First-principles data

Zr₅CN₄ (space group Immm, No. 71) by PBEsol => density of states N(E) averaged over approximately E_F ± 0.2 eV 0.312 states/eV per atom, polycrystalline shear modulus in the Voigt-Reuss-Hill approximation 166.4 GPa, polycrystalline Young's modulus (Hill) 412.2 GPa, ν_VRH 0.239, longitudinal wave velocity of the polycrystalline aggregate 8.170 km s⁻¹, polycrystalline shear wave velocity 4.786 km s⁻¹
TaNb4Ge3 (space group I4/mcm) by HSE06 (remark: doubtful: it includes the strain energy of another functional's geometry) => E_f -0.59 eV/atom